DFT results

1. cleavage of Si–P in Si(OH)3–PH2 by HF2⁻ (aq.), phosphorus-doped Si cluster model, 3 further explicit waters, etchant at 1 mol/L, associative path: PBE0-D3(BJ)/SMD//B3LYP-D4 (remark: this method missed its lab check) Gibbs energy barrier at 25 °C (largest rise from the reactants or any minimum reached first) 52.6 kJ/mol, log10 of the Eyring rate per bond in s⁻¹ (25 °C, 1 mol/L of etchant) 3.6
2. the aqueous cleavage of the Si-N bond of SiF2-NH in the ring SiF2NH(SiH2NH) (a cluster model of silicon nitride) by water (helped by H3PO4), 3 further explicit waters, etchant at 1 mol/L, associative path: ωB97M-V/C-PCM//B3LYP-D4 (remark: this method missed its lab check; another path, with a much lower barrier, may be taken instead; ωB97M-V's Si-N barriers are far below those from measured etch rates) Gibbs energy barrier at 25 °C (largest rise from the reactants or any minimum reached first) 50.0 kJ/mol, log10 of the Eyring rate per bond in s⁻¹ (25 °C, 1 mol/L of etchant) 4.0
3. water attack facilitated by HF(aq) on the SiN_x model cluster Si(NH2)2(OH)-NHSiH3 with rupture of the Si–N bond, 3 further explicit waters, etchant at 1 mol/L, associative path: PBE0-D3(BJ)/SMD//B3LYP-D4 (remark: this method missed its lab check; probably overstates the barrier, as another protonated group would leave first; ωB97M-V's Si-N barriers are far below those from measured etch rates) Gibbs energy barrier at 25 °C (largest rise from the reactants or any minimum reached first, even off the path) 61.8 kJ/mol, log10 of the Eyring rate per bond in s⁻¹ (25 °C, 1 mol/L of etchant) 2.0
4. aqueous reaction Si(OH)2F-NHSiH3 + F⁻ + NH4⁺ (Si–N cleavage, silicon nitride cluster model), 3 further explicit waters, etchant at 1 mol/L, its parts already together, associative path: PBE0-D3(BJ)/SMD//B3LYP-D4 (remark: this method missed its lab check; ωB97M-V's Si-N barriers are far below those from measured etch rates) Gibbs energy barrier at 25 °C (largest rise from the reactants or any minimum reached first) 27.9 kJ/mol, log10 of the Eyring rate per bond in s⁻¹ (25 °C, 1 mol/L of preassociated etchant) 7.9